DFT results

Formula & Space group & System & Functional & Remark & Result & experiment \\
\hline
KInSn & F$\bar{4}$3m, no. 216 & - & DFT (PBE) & - & density 4.374 g/cm³; mean distance to the nearest neighbour 3.227 Å; lattice constant a 7.453 Å; mean distance from the K site to its 4 nearest neighbours 3.227 Å & - \\
PtNiSi$_2$ & Pmn2$_1$, no. 31 & +0.5% axial strain in the [010] direction & DFT (PBEsol) & - & density of states within about 0.2 eV of the Fermi level 0.263 states/eV per atom; energy relative to the unstrained cell 0.189 meV/atom; uniaxial stress, positive in tension 0.914 GPa & - \\
ordered Ge$_{1.5}$Si$_{1.5}$N$_4$ & C2, no. 5 & +3% shear, axes [010] and [001] & DFT (PBE) & doubtful & hole mass (harmonic mean over directions) 1.286 m_e & - \\
ZnGe$_2$HfO$_5$ & P3m1, no. 156 & - & rVV10 & doubtful & lattice constant c 14.97 Å & - \\
MnFeSeTe & Pmm2, no. 25 & - & DFT (PBEsol) & - & density of states within about 0.2 eV of the Fermi level 0.533 states/eV per atom; mean Fermi velocity 3.531 10⁵ m/s; spin polarisation near the Fermi level 21.28 %; largest spin moment on one atom 2.080 μB & - \\
tetragonal BiOBr & P4/nmm & -0.75% uniaxial strain along [100] & r2SCAN+D3(BJ) & without LO-TO splitting & highest zone-center phonon frequency 476 cm⁻¹ & - \\
Ti$_2$ZrMoC$_4$ & C2/m, no. 12 & - & DFT (PBEsol) & - & density of states within about 0.2 eV of the Fermi level 0.337 states/eV per atom & - \\
Ba$_3$IrMn$_2$O$_9$ & R$\bar{3}$m, no. 166 & - & PBE+U & - & formation energy -2.33 eV per atom & - \\
ordered W$_{0.5}$Mo$_{0.5}$S$_2$ & P$\bar{6}$m2, no. 187 & external pressure of 1.5 GPa & PBE+D3(BJ) & - & lowest optical phonon at the zone centre (negative if imaginary) 38.47 cm⁻¹ & - \\
HfSnO$_4$ & I$\bar{4}$, no. 82 & - & MACE-MPA-0 (machine-learned potential) & - & formation energy -2.47 eV per atom & - \\
ordered Sn$_{0.75}$Si$_{0.25}$O$_2$ & Cmmm, no. 65 & +3% isotropic strain within the (100) plane & BLYP & - & hole mass (harmonic mean over directions) 1.755 m_e & - \\
Cu5FBr4 & I4/mmm & at 3 GPa & r2SCAN meta-GGA & doubtful & lattice constant a 8.429 Å; lattice constant c 5.023 Å; mean distance to the nearest neighbour 2.344 Å; shortest distance from Br to its first shell of neighbours 2.463 Å; longest distance from Br to its first shell of neighbours 2.652 Å & - \\
Cu$_2$PbO$_2$ & C2/c, no. 15 & +4.5% shear, axes [100] and [010] & DFT-LDA & - & mean electron effective mass 0.36 electron masses & - \\
Ga$_3$AlN$_2$P$_2$ & Cmm2, no. 35 & - & PET-MAD-S 1.6 (machine-learned potential) & without LO-TO splitting & highest zone-center phonon frequency 559 cm⁻¹ & - \\
ordered Mg$_{0.5}$Zn$_{0.5}$O & P3m1, no. 156 & +2% isotropic strain within the (0001) plane & PET-OMat-S (machine-learned potential) & without LO-TO splitting & highest zone-center phonon frequency 498 cm⁻¹ & - \\
silver chromium disulfide & R3m, no. 160 & +2% axial strain in the [0001] direction & r2SCAN meta-GGA & - & lattice constant a 3.505 Å; lattice constant c 20.76 Å; density 5.051 g/cm³; mean distance to the nearest neighbour 2.416 Å; shortest distance from Cr to its first shell of neighbours 2.392 Å; longest distance from Cr to its first shell of neighbours 2.444 Å & unstrained AgCrS2 (R3m): a = 3.487 Å \\
B$_5$Sb$_3$As$_2$ & Imm2, no. 44 & - & LAK & - & hole mass (harmonic mean over directions) 0.230 m_e & - \\
La$_2$FeAlO$_6$ & P4/mmm, no. 123 & external pressure of 12 GPa & PBE+U & - & net magnetic moment 0.49 μB per atom & - \\
lead sulfide & - & nanosheet & r2SCAN meta-GGA & - & ionization potential 4.60 eV & - \\
Nb$_3$TaCN$_2$ & I4mm, no. 107 & external pressure of 6 GPa & DFT (PBE) & - & volume 12.0 Å³ per atom & - \\
Ta$_3$V$_8$W & R3m, no. 160 & +2.4% isotropic strain within the (0001) plane & PET-OMat-S (machine-learned potential) & - & volume 15.2 Å³ per atom & - \\
Sr$_3$PbV$_2$O$_9$ & P$\bar{6}$2c, no. 190 & - & PBE+U & - & net magnetic moment 0.00 μB per atom & - \\
Pd4GeSi & P-6 & -0.75% biaxial strain in the (0001) plane & r2SCAN meta-GGA & - & strain normal to the (0001) plane 1.210 % & - \\
Hg2FI & I4mm & - & rev-vdW-DF2 & - & formation energy -0.74 eV per atom & - \\